Computed values

[r2SCAN] diplatinum silicide(110) surface in #139, slab thickness 16.7 Å, 1×1 cell, relaxed, interplanar spacing at the cleavage plane 1.39 Å, terminations Pt and Si, Si side, outermost Si site: outward displacement from the bulk site = -0.12 Å, lateral displacement from the bulk site = 0.00 Å, Bader charge = 1.14 e, shortest Si-Pt distance = 2.382 Å
[HSE06] substitutional Al on an In site with added F near the amorphous HfO2/amorphous In2O3 interface, 3.0 Å deep in a-In2O3, measured from interface 1 (remark: one site in one model): net spin moment (charge state +1) = 0.00 μB
[r2SCAN ΔSCF on r2SCAN+rVV10 geometries] a-HfO2 functionalized with OH at 6.7 groups/nm², B atom (bonded to 3 C, and to O of the surface) of intact adsorbed BMe3, adsorption density 0.84 nm⁻² (remark: its lab check passed, but had no case like this; one small patch, and a learned potential made the glass): core-level B 1s binding energy (from the vacuum level of the adsorbate-free surface, calibrated to one measured line) = 192.92 eV
[r2SCAN molecular dynamics] bare Ge(100), with buckled dimers (p(2×2)), one impact of a neutral 15 eV Ar atom, incident along the normal, on a line that passes 1.00 Å from Ge 1.6 Å below the top and 1.57 Å from Ge 3.0 Å below the top, slab at 0 K, depths below the host's highest atom, negative above it (remark: one trajectory, not a mean): gain in potential energy (at 1.3 fs) = -0.03 eV, gain in potential energy (at 8.9 fs) = 0.01 eV, gain in potential energy (at 16.6 fs) = 0.35 eV, gain in potential energy (at 24.4 fs) = 1.75 eV, gain in potential energy (at 33 fs) = 5.29 eV, gain in potential energy (at 39.2 fs) = 7.33 eV
[PBEsol] BaF2 in Fm-3m, fluorite-type structure, in tension along [110], other stresses relaxed (remark: past the first instability in r2SCAN): true tensile stress (at 17.5% tensile strain) = 8.18 GPa, true tensile stress (at 20% tensile strain) = 8.53 GPa, true tensile stress (at 22.5% tensile strain) = 8.71 GPa, true tensile stress (at 25% tensile strain) = 8.75 GPa, true tensile stress (at 27.5% tensile strain) = 8.65 GPa, true tensile stress (at 30% tensile strain) = 8.46 GPa
[HSE06] bixbyite indium oxide in #206, Ag substituting for In, In site in a shell of 6 O, mean radius 2.18 Å, charge states +2 and +1 with net moments of 0 μB and 1 μB respectively (remark: a lower electronic state was found; such values missed their lab check): emission width at 0 K (electron capture at charge +2) = 0.47 eV
[r2SCAN ΔSCF on r2SCAN+rVV10 geometries] bare silicon (111) in the adatom and rest-atom (2×2) reconstruction, C atom (bonded to H and 2 C; one of 2 alike) of intact adsorbed pyridine, adsorption density 0.65 nm⁻² (remark: not checked against measurements; the real surface's full reconstruction is left out): core-level C 1s binding-energy shift (relative to C bonded to H and 2 C in gaseous pyridine, the lower in binding energy of 2 such) = -1.84 eV, initial-state part of the C 1s shift (relative to C bonded to H and 2 C in gaseous pyridine, the lower in binding energy of 2 such) = 0.38 eV, final-state (screening) part of the C 1s shift (relative to C bonded to H and 2 C in gaseous pyridine, the lower in binding energy of 2 such) = -2.22 eV
[r2SCAN+rVV10] pristine Cu(100), surface Cu atom (bonded to 8 Cu, and to Cl of the adsorbate; 0.1 Å above the adsorbate-free surface's top heavy atom) beside intact adsorbed MoO2Cl2, adsorption density 0.99 nm⁻² (remark: at best metastable, as a reacted form is lower): shortest bond length Cu-Cu = 2.47 Å, longest bond length Cu-Cu = 2.59 Å, bond length Cu-Cl (to the adsorbate) = 2.33 Å
[HSE06] tetragonal SrTiO3 in I4/mcm, F on O's site next to Mg on Ti's site, charge 0, spin 1/2, on the O site with 4 Sr and 2 Ti at a mean 2.49 Å, about C1 symmetry, nucleus: F with 1 Mg at 2.02 Å, 1 Ti at 2.13 Å and 2 Sr at 2.63 Å, part of the defect, 2.84 Å from the atom with the most spin (remark: this charge is never the stable one; some of the distortion may be the host's own; in a test radical the isotropic part was over 25% off the all-electron value): principal ¹⁹F hyperfine value (smallest in size) = -3.57 MHz, principal ¹⁹F hyperfine value (middle in size) = -8.50 MHz, principal ¹⁹F hyperfine value (largest in size) = -8.72 MHz, core-polarization part of the isotropic ¹⁹F hyperfine coupling = 0.50 MHz
[r2SCAN] wurtzite ZnO with Ca on 25% of the cation sites, (0001) film at -2% biaxial strain, one quasi-random Zn36Ca12O48 cell, lowest unconstrained path found for polarization reversal in 48 formula units (remark: not checked against measurements): switching barrier = 44.8 meV per formula unit
[B2GP-PLYP-D3(BJ)//ωB97X-D3(BJ)] gas-phase dissociative electron ionization GeH3(hmds) + e⁻ → GeH3⁺ + hmds + 2 e⁻, hmds: bis(trimethylsilyl)amido (remark: not checked against measurements): thermochemical threshold energy at 0 K = 11.83 eV
[r2SCAN on r2SCAN+rVV10 geometries] free-standing Hf0.5Zr0.5O2 slab (parent phase: monoclinic P21/c, orientation: (-111), cation layers: 6), Hf/Zr alternating plane by plane, clean surfaces, 2 substitutional Nd at Hf sites with 1 O vacancy in a 44 Å² lateral cell, dopants in the surface cation layer (remark: not checked against measurements): solution energy (taking up hexagonal Nd2O3 and giving off monoclinic HfO2) = -0.453 eV per Nd, change on doping in the vacuum-level step (face near the dopants minus far face) = -1.36 eV